rev-vdW-DF2 on r²SCAN+rVV10 geometries gives one Bi atom on an ideal, vacancy-free GaS ML membrane (freestanding) (remark: not checked against measurements; assumes that the spin changes freely) an energy barrier for passing through the monolayer from the landing site of 3.02 eV. r²SCAN+rVV10 gives HI on the 0.25 ML hcp-O (2×2) precovered Ru(0001) surface (molecular adsorption, coverage 0.99 nm⁻²) (remark: at best metastable, as a reacted form is lower in r2SCAN+rVV10) a shortest I_ads–Ru_surf bond distance of 2.72 Å and a largest change in I-H bond length on adsorption of 0.029 Å.